formula	space group	system	theory	remark	directional harmonic mean hole mass ⟨1/m_h*⟩⁻¹ [m0]
CsO3Cl	Pmn2_1	biaxially strained by +3% in the (100) plane	LDA	doubtful	2.696